Simulation summary

Compound & Symmetry & System & measured & Theory & Remark & Result \\
\hline
CrSrF₅ & C2/c, monoclinic & Cl-on-F substitution (site 3 of 3), 1 in every 20 substituted & - & HSE06 & - & calculated max. energy gap near EF 4.361 eV; calculated energy separation between the highest filled and lowest empty states 4.361 eV; total spin magnetic moment of the cell 12 μB; highest spin moment of any atom 2.554 μB \\
V₅TaC₆ & C2/m, monoclinic & neutral vacancy on the C sublattice (site 2 of 2), calculated in a cell of 36 atoms & - & PBEsol & - & density of states within about 0.4 eV of the Fermi energy 0.538 states/eV per atom \\
Pt₂Y₇Se₂ & Imm2, orthorhombic & - & - & r2SCAN & - & lattice constant a 3.914 angstrom; unit-cell parameter b 15.27 angstrom; unit cell dimension c 9.427 angstrom; volumetric mass density 6.898 g cm⁻³; mean distance to the closest neighbouring atom 2.922 angstrom; smallest interatomic separation 2.861 angstrom \\
In₅CuNi₆ & P6̄m2, hexagonal & Ga-on-In substitution (site 2 of 4), 1 in every 15 substituted & - & MACE-MPA-0 (machine-learned potential) & - & substitution energy E_sub -0.39 eV \\
Pt₃TiS₃Se₅ & Cm, monoclinic & neutral vacancy on the Se sublattice (site 5 of 5), relative to the pure elements, supercell of 24 atoms & - & r2SCAN+D3(BJ) & - & defect formation energy 2.01 eV \\
Zr₃La₄O₁₂ & R3̄, rhombohedral & neutral antisite La on the Zr sublattice (site 2 of 2), relative to the pure elements, supercell of 38 atoms & - & PBEsol & - & defect formation energy 3.63 eV \\
1T-ZrTe₂ & P3̄m1, trigonal & Na-on-Zr substitution, 1 in every 9 substituted & - & LDA & - & density of states within about 0.4 eV of the Fermi energy 0.393 states/eV per atom \\
In₂O₃ & C2/m, monoclinic & - & In2O3 (Ia-3): formation enthalpy -222.47 kcal/mol (298 K) & LDA & doubtful: it includes the strain energy of another functional's geometry & formation energy per atom -1.81 eV per atom \\
A15 Mo3Pt & Pm-3n & Pd substituting for Mo, 8.33% Pd & - & r2SCAN+SOC & doubtful & density of states within about 0.4 eV of the Fermi energy 0.814 states/eV per atom \\
Al2O3 & Pbcn & Te substituting for Al, 1 in 16 & - & SCAN+rVV10 & - & total spin magnetic moment of the cell 0.998 μB; highest spin moment of any atom 0.424 μB \\
ordered Hf₀.₂₅Zr₀.₇₅S₂ & P2/m, monoclinic & freestanding sheet, 2 monolayers & - & rev-vdW-DF2 & - & VBM depth below vacuum 6.58 eV \\
GaZn₂AgSe₄ & Fmm2, orthorhombic & - & - & r2SCAN & - & electron effective mass m* 0.11 m_0 \\
YScInN3 & P4/nmm & (100) surface, 9.9 Å film & - & PET-MAD-S 1.6 (machine-learned potential) & - & surface energy σ 2.14 J/m2 \\
Sc2ZrO & Cmmm & neutral Xe interstitial, 36-atom cell & - & r2SCAN+rVV10 & - & density of states within about 0.4 eV of the Fermi energy 0.699 states/eV per atom \\
NiAs-type AlAs & P63/mmc & Ge substituting for Al, 1 in 24 & - & HSE06 & - & substitution energy E_sub 1.34 eV \\
MoAg₂Br₆ & - & neutral vacancy on the Ag sublattice in a sheet, relative to the pure elements, supercell of 36 atoms & - & HSE06 & doubtful: it includes the strain energy of another functional's geometry & defect formation energy 1.29 eV \\
Zn₃PtPd₃Sc₂ & Cm, monoclinic & - & - & PBEsol & - & volume per atom 15.2 Å³ per atom \\
Bi₆O₈S & R3̄, rhombohedral & Ge-on-Bi substitution, 8.33% Ge substitution & - & PBEsol & - & mean dopant-site bond length (CN = 5) 2.206 angstrom; volume change per atom 0.691 % \\
InNb₁₅ & Pm3̄m, cubic & neutral vacancy on the Nb sublattice (site 4 of 4), 32-atom supercell, In-rich conditions & - & MACE-MPA-0 (machine-learned potential) & - & defect formation energy 2.60 eV \\
TaOI₂ & - & neutral vacancy on the I sublattice (site 1 of 2) in a sheet, relative to the pure elements, supercell of 32 atoms & - & PBEsol & - & defect formation energy 2.73 eV \\
Rb2AsOF5 & I4mm & (100) surface, 8.9 Å film & - & r2SCAN+D3(BJ) & - & surface energy σ 0.27 J/m2 \\
VMnRbBr₆ & P312, trigonal & (112̄0) slab, 10.0 Å thick film & - & HSE06 & - & VBM depth below vacuum 7.40 eV \\
FePtPd6Ni8 & Cmmm & - & - & PBEsol & - & magnetic moment 0.67 μB/atom \\
L12 Pd₃V & - & - & - & LDA & - & calculated energy gap 0.00 eV \\